Crystal  Case  Functional  Remark  Result
Br atom transfer from adsorbed SiBr₂I to the Si-terminated Mo₅Si₃(110) surface, leaving SiBrI*  -  optB88-vdW//rev-vdW-DF2  the same calculation in rev-vdW-DF2 missed its lab check; the saddle has no imaginary mode on a rigid slab  activation energy (Ea) relative to the adsorbed reactant state 0.32 eV
the reaction Mo(HN(CH3)2)(N(CH3)2)3(NH)* → Mo(N(CH3)2)3(NH)* + HN(CH3)2* on Mo/N-terminated β-Mo2N(001)  -  optB88-vdW//rev-vdW-DF2  the same calculation in rev-vdW-DF2 missed its lab check; the barrier may be too low, as DFT didn't follow the whole path; a much lower path may exist; the saddle is mainly another motion than the bond's breaking  activation energy (Ea) relative to the adsorbed reactant state 1.82 eV
Ru(C₂H₅)(ads) → Ru(CH₃CH)(ads) + H(ads) on the Ru(101̄1) surface  -  r²SCAN+rVV10//rev-vdW-DF2  the same calculation in rev-vdW-DF2 missed its lab check  activation energy (Ea) relative to the adsorbed reactant state 0.58 eV
splitting of surface-bound MoOCl₄ into surface-bound MoOCl₃ and one chlorine adatom on the molybdenum/silicon-terminated (110) face of tetragonal MoSi₂  -  r²SCAN+rVV10//rev-vdW-DF2  the same calculation in rev-vdW-DF2 missed its lab check; it probably has a faster way to split  activation energy (Ea) relative to the adsorbed reactant state 0.10 eV; transition-state energy referenced to the vapour-phase reactant -5.06 eV
the reaction SiClCH2CHCH2* → CH2CHCH2* + SiCl* on Ni/Si-terminated NiSi(111)  -  rev-vdW-DF2  this method missed its lab check; the surface itself rearranges  activation energy (Ea) relative to the adsorbed reactant state 0.98 eV
CNC(CH₃)NCHO(ads) → CNC(CH₃)NCO(ads) + H(ads) on the Ir(111) surface  -  RPBE//rev-vdW-DF2  -  activation energy (Ea) relative to the adsorbed reactant state 0.66 eV
the reaction cyclo[C(O)CCHCHCHCCH2CH2]* → CCHCHCHCCH2CH2CO* on Rh(211)  -  r²SCAN+rVV10//rev-vdW-DF2  the same calculation in rev-vdW-DF2 missed its lab check; the slab's lower magnetic state isn't used  activation energy (Ea) relative to the adsorbed reactant state 0.92 eV
the reaction CHCC* → CH* + C2* on Ni-terminated δ-Ni2Si(100) (axes b < a < c)  -  r²SCAN+rVV10//rev-vdW-DF2  the same calculation in rev-vdW-DF2 missed its lab check  activation energy (Ea) relative to the adsorbed reactant state 1.48 eV
the reaction CHCHN* → C2H2* + N* on Si-terminated NiSi2(111)  -  rev-vdW-DF2  this method missed its lab check; the surface itself rearranges  activation energy (Ea) relative to the adsorbed reactant state 1.94 eV
reaction tmeda* → CH3N(CH3)CH2CHN(CH3)CH3* + H* on Ni(111)  tmeda: tetramethylethylenediamine  r²SCAN+rVV10//rev-vdW-DF2  the same calculation in rev-vdW-DF2 missed its lab check  activation energy (Ea) relative to the adsorbed reactant state 0.75 eV; transition-state energy referenced to the vapour-phase reactant -1.17 eV
F atom transfer from adsorbed AlHF to the Al-terminated Al₃Ta(110) surface, leaving AlH*  -  RPBE//rev-vdW-DF2  -  activation energy (Ea) relative to the adsorbed reactant state 0.59 eV
CH₂CHCH* dissociation into C₂H₂* and CH₂* on Cu(111)  -  optB88-vdW//rev-vdW-DF2  the same calculation in rev-vdW-DF2 missed its lab check  activation energy (Ea) relative to the adsorbed reactant state 1.51 eV
(CH₃)₃CNH(ads) → (CH₃)₃CN(ads) + H(ads) on the Mo(111) surface  -  optB88-vdW//rev-vdW-DF2  the same calculation in rev-vdW-DF2 missed its lab check  activation energy (Ea) relative to the adsorbed reactant state 1.00 eV
reaction Ru(CH3C(O)CC(CH3)O)(acac)(CO)2* → Ru(acac)(CO)2* + CH3C(O)CC(CH3)O* on Ru/Si-terminated CsCl-type RuSi(110)  acac: acetylacetonate  r²SCAN+rVV10//rev-vdW-DF2  the same calculation in rev-vdW-DF2 missed its lab check  activation energy (Ea) relative to the adsorbed reactant state 0.05 eV
cleavage of hydrogen from surface-bound C₂H₅, with C₂H₄ and H both staying adsorbed, on C54-TiSi₂(111) terminated by silicon  -  RPBE//rev-vdW-DF2  -  activation energy (Ea) relative to the adsorbed reactant state 1.46 eV
surface reaction Al(Me-amd)(CH₃)(ads) → Al(Me-amd)(ads) + CH₃(ads) on IrAl(110) (Al/Ir termination)  Me-amd: N,N'-dimethylacetamidinate  optB88-vdW//rev-vdW-DF2  the same calculation in rev-vdW-DF2 missed its lab check  activation energy (Ea) relative to the adsorbed reactant state 0.57 eV
the reaction CHC* → CH* + C* on W(110)  -  rev-vdW-DF2  this method missed its lab check  activation energy (Ea) relative to the adsorbed reactant state 1.34 eV
CHC(C)NH₂(ads) → CC(C)NH₂(ads) + H(ads) on the Co(0001) surface  -  optB88-vdW//rev-vdW-DF2  the same calculation in rev-vdW-DF2 missed its lab check  activation energy (Ea) relative to the adsorbed reactant state 0.70 eV
the reaction CH2NCCH* → CHCNCH* + H* on Al/Co-terminated CoAl(110)  -  RPBE//rev-vdW-DF2  -  activation energy (Ea) relative to the adsorbed reactant state 0.42 eV; transition-state energy referenced to the vapour-phase reactant -1.81 eV
reaction Al(CH3)(Cp)* → Al(Cp)* + CH3* on Al-terminated RuAl(100)  -  rev-vdW-DF2  this method missed its lab check; the saddle has no imaginary mode on a rigid slab  activation energy (Ea) relative to the adsorbed reactant state 0.56 eV
CH₂CCHCHCHCHCHCH_ads → CHCHCHCHCHCHCCH_ads + H_ads on aluminum-terminated theta-phase CuAl₂(001)  -  r²SCAN+rVV10//rev-vdW-DF2  the same calculation in rev-vdW-DF2 missed its lab check  activation energy (Ea) relative to the adsorbed reactant state 1.82 eV
the reaction Ti(CH3)Cp2* → Ti(CH3)(Cp)* + (Cp)* on Al-terminated Al3Ti(110)  -  r²SCAN+rVV10//rev-vdW-DF2  the same calculation in rev-vdW-DF2 missed its lab check; may include the slab's own magnetism; DFT didn't follow the whole path  activation energy (Ea) relative to the adsorbed reactant state 1.23 eV